Simulation summary

ωB97X-D3(BJ) run on formation of Zr(N(CH3)2)3(SiH3) and HN(CH3)2 from Zr(N(CH3)2)4 and SiH4 in the gas phase finished: reacting Zr-N bond length in reactant 1 = 2.05 Å, Mayer bond order of the reacting Zr-N bond in the first reactant = 0.90, q(Zr) (Hirshfeld, reactant 1) = 0.67 e, r(H-Si) for the reacting bond of reactant 2 = 1.48 Å, Mayer bond order in reactant 2 of the H–Si bond involved in the reaction = 0.96
ωB97X-D3(BJ) run on gaseous Zr(NMe2)3(O2CH)⁻, doublet, anion of: tris(dimethylamido)(formato)zirconium (remark: the ion is at best metastable) finished: distance from central Zr to ligand N = 2.123 Å, shortest Zr–O bond length (central atom to ligand) = 2.299 Å, max. central atom-ligand distance d(Zr-O) = 2.477 Å, smallest nitrogen–zirconium–nitrogen angle = 104 deg, max. bond angle N-Zr-N = 109 deg, smallest angle subtended at zirconium by its nitrogen and oxygen neighbours = 92 deg
B3LYP-D4/C-PCM run on TS2, aqueous HCl attack cleaving Zr-N in the cluster ZrF3-NH2 (oxidized surface of a nitride of Zr), 3 further explicit waters, etchant at 1 mol/L, its parts already together, a path on which the metal first binds the new group; at this point: Zr-N breaks and H transfer finished: Zr-N bond distance (bond to the leaving group) = 3.068 Å, abs(ν_imag) = 173 1/cm
ωB97X-D3(BJ) run on post-reaction complex of the gas-phase protolysis Zr(N(CH3)2)4 + HI → Zr(N(CH3)2)3I + HN(CH3)2, singlet finished: distance between the Zr and N atoms whose bond is broken in the reaction = 2.52 Å, Mayer bond order for the zirconium–nitrogen bond that undergoes cleavage in the reaction = 0.27, distance between the H and I atoms whose bond is broken in the reaction = 3.22 Å, Mayer bond order for the hydrogen–iodine bond that undergoes cleavage in the reaction = 0.00, Zr–I separation for the bond created by the reaction = 2.80 Å, MBO of the Zr–I bond that forms in the reaction = 0.92